Calculations on Cu_6 cluster on the clean TiN(100) surface (prior to any reaction with the substrate) with r2SCAN+rVV10 (remark: this method missed its lab check; the flat form isn't level) yield an energy of the heaped or upright form less the flat-lying form of -0.56 eV.

With rev-vdW-DF2, we obtain for *RhCl₃ → *RhCl₂ + *Cl on the Al/Rh-terminated RhAl(110) facet (remark: it probably has a faster way to split) a transition-state Rh–Cl bond length for the bond being broken of 3.06 Å, a magnitude of the TS imaginary frequency with the slab atoms held fixed of 75 cm^-1, a total net Bader charge of the adsorbed species in the TS geometry of -1.90 e and an E_ZPE(TS) − E_ZPE(IS) of -0.01 eV.

Calculations on the reaction C2H5* → H* + C2H4(g) (β-hydride elimination; the group's β H atom goes to the C atom that bore the alkyl) at two neighbouring atoms of a step's edge (C-C2H5 and C-H) on 4H-SiC(0001) with single-bilayer steps and hydrogen passivation everywhere but the reaction site (2.62 nm² simulation cell) with r2SCAN+rVV10 yield a H-C bond length of the newly formed bond in the product of 1.10 Å.

With r2SCAN+rVV10, we obtain for a rearranged form of bare C54-TiSi2(001), after adsorbing 11.5 H per nm² (1.57 nm² cell) (remark: a rebuilt layer, which a real surface needn't reach) a work function Φ of 4.29 eV and a Φ(modified) − Φ(unmodified) of -0.21 eV.

Calculations on a freestanding (110)-oriented tetragonal Hf₀.₅Zr₀.₅O₂ (P42/nmc) thin film with a thickness of 2 cation layers (indexed using lattice parameters 3.6, 3.6 and 5.2 Å, alternating planes of hafnium and zirconium, uptake of 2 H₂O per 26 Å² cell on each face) with r2SCAN+rVV10 (remark: this method missed its lab check; the bare film was held to its symmetry) yield a mean H₂O uptake energy per molecule, relative to the adsorbate-free film (negative if downhill) of -2.857 eV.

Calculations on O bound to the Si vacancy in orthorhombic iridium monosilicide (space group Pnma) (O with 2 Si and 1 Ir neighbors) with r2SCAN meta-GGA (remark: not checked against measurements) yield a vacancy trapping energy of interstitial oxygen neglecting zero-point energy (positive when trapping is favorable) of 1.21 eV and an interstitial O–vacancy binding energy including zero-point energy (positive = attractive) of 1.24 eV.

With HSE06 hybrid DFT, we obtain for Cl on O's site in free-standing monolayer SnO (remark: the same atoms are lower as another defect; a lower bound, as the guest's own compounds aren't counted; not checked against measurements) a neutral dopant formation energy in Sn-rich conditions with Cl₂(g) as the Cl reference of 0.37 eV and a neutral dopant formation energy in O-rich conditions with Cl₂(g) as the Cl reference of 2.72 eV.

Calculations on a regular Al-O bond near the interface of Al2O3 on Ga-terminated GaAs(001) (1.2 Å into the amorphous Al2O3 from interface 1, the upper cation-terminated (001) face of GaAs against Al2O3, total charge 0, reaction: Al-O + HF → Al-F + H-O) with HISS (remark: one path at one site in one model; the bonds that change differ from those named; may include a change elsewhere in the stack; the start is hardly a minimum; not checked against measurements) yield an energy of the initial state with respect to the neutral site plus free HF of 0.81 eV.

With optB88-vdW//rev-vdW-DF2, we obtain for the reaction Co(Me-amd)2* + O* → Co(CH3NC(CH3)NCH2)(Me-amd)* + OH* on Co(0001) (Me-amd: N,N'-dimethylacetamidinate) (remark: this method puts whole depositions too far uphill) a ΔE_rxn (species adsorbed separately) of 0.35 eV.

Calculations on a Cl atom (in Cl3MoO; bonded to Mo; one of 3 alike) of reacted MoOCl4 (split into Cl3MoO (on O) and Cl (on Si)) on am-SiO₂ with a surface F concentration of 4.1 at./nm² (adsorbate coverage of 0.69 per nm²) with r2SCAN ΔSCF on r2SCAN+rVV10 geometries (remark: not checked against measurements; one small patch, and a learned potential made the glass; the surface is metastable, as it has a lower form; other products may be lower) yield a Cl 2p3/2 BE shift (reference: Cl attached to Mo in MoOCl₄ vapor) of -0.56 eV, an initial-state Cl 2p3/2 chemical shift referenced to Mo-bonded Cl in the free MoOCl₄ molecule of 0.04 eV and a core-hole screening part of the Cl 2p3/2 CLS relative to Cl bonded to Mo in an isolated MoOCl₄ molecule of -0.60 eV.

With r2SCAN meta-GGA, we obtain for an O atom (bonded to 3 In; 3.18 Å from the defect) at an O vacancy (charge +2; the missing O was bonded to 2 In and 1 Ga; nearest metals In at 2.1 Å, Ga at 2.4 Å, In at 2.8 Å, In at 3.1 Å and In at 3.5 Å) in amorphous In-Ga-O with In:Ga = 3:1 (remark: not checked against measurements; a learned potential made the glass; includes a lasting rearrangement of the glass; without the cell's charged background, about 0.2 eV higher per unit of positive charge; with the core hole its sign may differ) an O 1s BE shift (initial state only) vs. mean O BE of the defect-free film of -0.05 eV and an initial-state ΔBE(O 1s) vs. the same atom without the defect of -0.13 eV.

Calculations on an O atom (bonded to 2 Ga and 1 Zn; 2.99 Å from the defect) at interstitial H (charge -1; as a hydroxyl; nearest metals Ga at 2.4 Å, Zn at 2.5 Å, Ga at 2.5 Å, Zn at 2.7 Å and Zn at 2.8 Å) in a-InGaZnO₄ (cooling rate 3 K/ps) with LAK on r2SCAN geometries (remark: such values missed their lab check; a learned potential made the glass; it may ionize in a larger cell; metals trap two of the electrons, and in HSE06 such forms are almost never as stable as charge +1; includes a lasting rearrangement of the glass) yield an oxygen-17 quadrupolar coupling C_Q of 5.00 MHz.

Calculations on SiH₄ on 1 ML OH-capped Si(111) (one OH atop each top Si) (coverage 0.87 × 10¹⁴ cm⁻², molecular state) with RPA+rSE@PBEsol//r2SCAN+rVV10 (remark: not checked against measurements; an idealized termination) yield an E_ads (negative for stable adsorption) of -0.20 eV.

Calculations on Ge–H bond oxidation in GeH(GeH₃)₂-H (germanium cluster model) by aqueous H₂O₂ (no further explicit waters, etchant at 1 mol/L, one-step oxidation) with r2SCAN-D4/SMD//B3LYP-D4 (remark: this method missed its lab check; a closed shell was kept, though an open one is lower) yield a Gibbs energy of the transition state relative to the separated reactants (Ge-O forms, H-O forms, Ge-H breaks, O-O breaks and H transfer, 25 °C) of 85.5 kJ/mol.

Calculations on tetrakis(dimethylamido)hafnium adsorbed on hydroxylated monoclinic HfO₂(-111) slab with a terminal OH density of 2.3 nm⁻² and a bridging OH density of 2.3 nm⁻² (1.31 nm² periodic slab, gas held at 10 Pa) with transition-state theory on rev-vdW-DF2//r2SCAN+rVV10 (remark: not checked against measurements) yield a log₁₀ of the equilibrium fractional surface coverage of the undissociated molecule at 250 °C, reactions excluded of -0.2.

Calculations on single-layer SnTe with the SnS-type structure (ε_armchair = +4%, zigzag axis fixed, relaxed from a polar configuration) with DFT-LDA (remark: not checked against measurements) yield a valence-band maximum (VBM) vs. vacuum above the slab of -4.264 eV and an E_C − E_vac,top of -3.749 eV.

Calculations on a Si atom (bonded to 2 H and 2 N, and to 2 Ni of the surface) of intact adsorbed SiH2(NMe2)2 on pristine NiAl (110) facet (adsorbate coverage of 1.08 per nm²) with RPBE ΔSCF on r2SCAN+rVV10 geometries (remark: its lab check passed, but had no case like this) yield a Si 2p3/2 binding energy (referenced to the Fermi level, calibrated to one measured line) of 100.96 eV.

Calculations on polar o-HfO₂ with 3.12% of the cations replaced by Sr and 1.56% of the O sites left vacant as compensation ((001)-oriented film at +1% epitaxial strain, biaxial, one Hf₃₁SrO₆₃ special quasirandom structure, uniform switching through the t-phase) with HSE06 on r2SCAN+rVV10 geometries (remark: not checked against measurements; the tetragonal structure is no minimum here, so the path may pass by others) yield a transition-state energy for polarization switching, relative to the initial polar state of 73.5 meV per formula unit.

With rev-vdW-DF2, we obtain for single Se vacancy in a freestanding 1T-PtSe₂ monolayer a preferred charge state when the Fermi level lies at the middle of the band gap of 0.00 e.

With harmonic transition-state theory on r2SCAN+rVV10//rev-vdW-DF2, we obtain for the reaction Ta(N(CH3)2)2* + H* → Ta(N(CH3)2)* + HN(CH3)2* on Si-terminated TaSi2(10-12) (remark: the same calculation in rev-vdW-DF2 missed its lab check on barriers) a log10 of the forward rate constant in s⁻¹ at 200 °C, per site at unit coverages of -0.3, a log10 of the forward rate constant in s⁻¹ at 300 °C, per site at unit coverages of 2.2, a log10 of the forward rate constant in s⁻¹ at 400 °C, per site at unit coverages of 4.0 and a log10 of the backward rate constant in site⁻¹ s⁻¹ at 300 °C and unit coverages of 5.9.

Calculations on AlMe3 adsorbed on Pt(111), with a quarter layer of O in fcc hollows (2×2) (coverage 0.94 per nm², intact) with rev-vdW-DF2 (remark: not checked against measurements; at best metastable, as a reacted form is lower in r2SCAN+rVV10) yield an adsorption energy relative to ½ Al2Me6 of -0.29 eV.

Calculations on a Zn atom (bonded to 5 O at 2.01 to 2.21 Å) in amorphous In-Ga-Zn-O (In:Ga:Zn = 5:1:3) (melt-quench model no. 1, without defects) with r2SCAN meta-GGA (remark: such values missed their lab check; a learned potential made the glass) yield a ⁶⁷Zn quadrupolar coupling constant C_Q of 13.7 MHz and a η (EFG) of 0.76.

Calculations on gaseous PH2I (name: iodophosphine) with B2GP-PLYP-D3(BJ)//ωB97X-D3(BJ) (remark: not checked against measurements) yield an adiabatic ionisation potential (AIP) of 9.13 eV, an EA_v of 0.02 eV, an adiabatic EA of 1.18 eV and a vertical electron detachment energy of the anion of 2.25 eV.

With ωB97X-D3(BJ), we obtain for the gas-phase reaction Hf(CH3)2Cp2 + Si(O)(OSiH3)2 → Hf(OSi(OSiH3)2(cyclo[CHCHCHCHCH]))(CH3)2Cp (second reactant: a molecular model of a silanone, which is an Si=O; surface modeled: silica) a S(products) − S(reactants) at 298 K and 1 bar of -169.5 J/(mol K) and a ZPE contribution to the enthalpy of reaction of -1.9 kJ mol⁻¹.